Computed values

crystal  system  theory  remark  result
silver thiophosphate (100) (Pmn2$_1$) deposited on tin selenide (010) (Cmcm)  -  r2SCAN+rVV10 with HSE06 band edges  -  valence offset (film less substrate) -0.93 eV; conduction offset (film less substrate) 0.87 eV
V$_8$N(110) (P4$_2$/mnm)/barium indate (100) (Ima2) contact  -  r2SCAN+rVV10 with HSE06 band edges  this method failed a lab check: a barrier's change between two metals on one substrate  electron barrier -0.58 eV; hole barrier 2.76 eV
film of 6H silicon carbide (10-10) on Ba$_2$ZnN$_2$(001) (I4/mmm)  -  r2SCAN+rVV10  -  shortest distance across 1.70 Å
film of calcium fluoride (110) (Fm-3m) on palladium(110) (Fm-3m)  -  r2SCAN+rVV10  an idealized interface; this method failed its lab check  inverse interface capacitance with relaxed ions 0.5 m²/F; added equivalent oxide thickness with relaxed ions 0.2 Å
Ti$_5$Al$_2$C$_3$(0001) (R-3m)/silver indium selenide (103) (I-42d) contact  -  r2SCAN+rVV10 with HSE06 band edges  this method failed a lab check: a barrier's change between two metals on one substrate  electron barrier -0.15 eV; hole barrier 1.03 eV
PtSSe/hafnium diselenide heterobilayer  -  HSE06 with r2SCAN's spin-orbit shift  -  computed lower sheet's gap 1.132 eV; computed upper sheet's gap 2.111 eV
I4/mmm WSi2(001) on P-62m Pt2Ge(10-10)  -  r2SCAN+rVV10  -  work of separation 3.65 J/m²; shortest distance across 2.24 Å; contact potential -0.53 eV
interstitial lithium at the interface of germanium grown on (110)-oriented silicon  areal density 0.8 × 10¹⁴ cm⁻²  r²SCAN  -  segregation energy (from the interior of Si) -0.12 eV; segregation energy (from the interior of Ge) 0.00 eV
Mo$_{0.25}$W$_{0.75}$Te$_2$/tungsten sulfoselenide heterobilayer  -  r2SCAN+rVV10  -  binding energy 17.59 meV/Å²; spacing 3.632 Å; interface dipole -0.095 eV
film of barium hexafluorotitanate (01-12) (R-3m) on aluminum fluoride (01-12) (R-3c)  -  r2SCAN+rVV10  -  work of separation 1.31 J/m²; shortest distance across 1.77 Å; interface dipole -2.76 eV
NiSi(001)/Si(001) interface with N substituted for Si  areal density 1.12 × 10¹⁴ cm⁻²  r²SCAN  another sort of site lies lower; a nearly equal site gives another shift; an idealized interface; this method failed its lab check  shift of the electron barrier (doped less clean) -0.09 eV
tungsten dioxide (100) with a nickel(111) overlayer  -  r2SCAN+rVV10  this method failed its lab check  work of separation 2.07 J/m²; work of adhesion (at most twice the metal's surface energy) 2.07 J/m²; contact angle 99 degrees